Task: estimate the DFT-r2SCAN result for a neutral H interstitial in Ba3AlSn2O9 [P-3m1] (30-atom cell).
Answer: maximum host-atom displacement 0.220 angstrom

Q: What does DFT-r2SCAN give for a neutral zinc self-interstitial (Zn_i) in BaSrZn2SiSn [P3m1] (supercell size: 24 atoms)?
A: The maximum host-atom displacement is 1.594 angstrom.

Task: estimate the DFT-r2SCAN result for a neutral H interstitial in Pd9Cu2Zn [P4/mmm] (48-atom cell).
Answer: maximum host-atom displacement 0.026 angstrom

Q: What does DFT-r2SCAN give for a neutral carbon interstitial defect (C_i) in La2AuGa7 [P-4m2] (supercell size: 30 atoms)?
A: The maximum host-atom displacement is 0.353 angstrom.

Task: estimate the DFT-PBEsol result for a neutral vacant oxygen site (VO) (next to 1 Ga) in Sr4RuGaO8 [Cmmm] (supercell size: 28 atoms) (remark: not the ground state).
Answer: maximum host-atom displacement 0.309 angstrom

Q: What does DFT-r2SCAN give for a neutral hydrogen interstitial defect (H_i) in Sr2SnSb2 [P4/mbm] (supercell size: 30 atoms)?
A: The maximum host-atom displacement is 0.255 angstrom.

Q: What does DFT-r2SCAN give for a neutral boron interstitial defect (B_i) in TaSnSe2 [P63/mmc] (supercell size: 32 atoms) (remark: doubtful: the cells may differ in a second way, such as a distortion that only some of them made, so their differences needn't come from the stated change)?
A: The maximum host-atom displacement is 1.258 angstrom.

Task: estimate the DFT-r2SCAN result for a neutral Cs interstitial in CsScHgF6 [P312] (27-atom cell) (remark: doubtful: a reported test of magnetic order or of stability may not show what is said of it).
Answer: maximum host-atom displacement 2.517 angstrom

Task: estimate the DFT-r2SCAN result for a neutral lanthanum self-interstitial (La_i) in La6SnO12 [R-3] (supercell size: 38 atoms).
Answer: maximum host-atom displacement 0.480 angstrom

Q: What does DFT-HSE06 give for a neutral O interstitial in BaSrGeO4 [P21/m] (28-atom cell)?
A: The maximum host-atom displacement is 0.298 angstrom.

Task: estimate the DFT-r2SCAN result for a neutral Li interstitial in RbMgBiCl6 [P312] (27-atom cell).
Answer: maximum host-atom displacement 1.385 angstrom

Q: What does DFT-r2SCAN give for a neutral Zn interstitial in YNiZnSi2 [I-4m2] (25-atom cell)?
A: The maximum host-atom displacement is 2.126 angstrom.

Task: estimate the DFT-HSE06 result for a neutral Cl interstitial in Rb2ScInCl6 [R-3] (30-atom cell).
Answer: maximum host-atom displacement 1.220 angstrom

Q: What does DFT-r2SCAN give for a neutral xenon interstitial defect (Xe_i) in TlCrF6 [R-3] (supercell size: 32 atoms)?
A: The maximum host-atom displacement is 3.374 angstrom.

Q: What does DFT-r2SCAN give for a neutral selenium self-interstitial (Se_i) in Pd3Se2 [R32] (supercell size: 45 atoms)?
A: The maximum host-atom displacement is 2.291 angstrom.

Q: What does DFT-r2SCAN give for a neutral tellurium self-interstitial (Te_i) in CdHg2ZnTe4 [P1] (supercell size: 32 atoms)?
A: The maximum host-atom displacement is 1.383 angstrom.

Q: What does DFT-r2SCAN give for a neutral Ge interstitial in HfTi2GeO8 [Pm] (24-atom cell)?
A: The maximum host-atom displacement is 3.058 angstrom.

Task: estimate the DFT-r2SCAN result for a neutral oxygen interstitial defect (O_i) in CuZn15 [P-6m2] (supercell size: 48 atoms).
Answer: maximum host-atom displacement 0.418 angstrom

Q: What does DFT-PBEsol give for a neutral vacant oxygen site (VO) (site 1 of 3) in CaFeTaO5 [C2/c] (supercell size: 32 atoms)?
A: The maximum host-atom displacement is 0.708 angstrom.

Task: estimate the DFT-r2SCAN result for a neutral Si interstitial in Pt7ZnSi2 [I4/mmm] (30-atom cell).
Answer: maximum host-atom displacement 0.136 angstrom

Q: What does DFT-r2SCAN give for a neutral oxygen interstitial defect (O_i) in Sc2HfIr9 [P4/mmm] (supercell size: 24 atoms)?
A: The maximum host-atom displacement is 0.160 angstrom.

Task: estimate the DFT-r2SCAN result for a neutral boron interstitial defect (B_i) in Ba3Mg4Au4 [Immm] (supercell size: 33 atoms).
Answer: maximum host-atom displacement 0.592 angstrom

Task: estimate the DFT-r2SCAN result for a neutral rhodium self-interstitial (Rh_i) in ZrRhAl5 [P4/mmm] (supercell size: 28 atoms).
Answer: maximum host-atom displacement 0.052 angstrom

Q: What does DFT-r2SCAN give for a neutral hydrogen interstitial defect (H_i) in ordered W0.0625Mo0.9375 [Cmmm] (supercell size: 32 atoms)?
A: The maximum host-atom displacement is 0.079 angstrom.

Task: estimate the DFT-r2SCAN result for a neutral fluorine self-interstitial (F_i) in RuGaF6 [R-3] (supercell size: 32 atoms).
Answer: maximum host-atom displacement 0.775 angstrom

Q: What does DFT-r2SCAN give for a neutral indium-on-antimony antisite (InSb) in In2B2As3Sb [Cm] (supercell size: 48 atoms)?
A: The maximum host-atom displacement is 0.394 angstrom.

Task: estimate the r²SCAN+D3(BJ) result for a neutral sulfur self-interstitial (S_i) in ZrMo3S5Te3 [P3m1] (supercell size: 36 atoms).
Answer: maximum host-atom displacement 1.444 angstrom

Q: What does DFT-r2SCAN give for a neutral silver self-interstitial (Ag_i) in Ag6Sn5 [C2/c] (supercell size: 44 atoms)?
A: The maximum host-atom displacement is 0.446 angstrom.

Task: estimate the DFT-r2SCAN result for a neutral O interstitial in Lu2O2Se [P63/mmc] (30-atom cell).
Answer: maximum host-atom displacement 0.478 angstrom

Task: estimate the DFT-r2SCAN result for a neutral N interstitial in ZrRuAu2 [P4/mmm] (32-atom cell).
Answer: maximum host-atom displacement 0.198 angstrom

Task: estimate the DFT-r2SCAN result for a neutral gallium self-interstitial (Ga_i) in In2GaAlP4 [Amm2] (supercell size: 32 atoms).
Answer: maximum host-atom displacement 0.126 angstrom

Task: estimate the DFT-r2SCAN result for a neutral S interstitial in Nb5S2 [P-1] (28-atom cell).
Answer: maximum host-atom displacement 0.549 angstrom